Co6Al5Ge (Cmmm) by r2SCAN → bulk modulus 186 GPa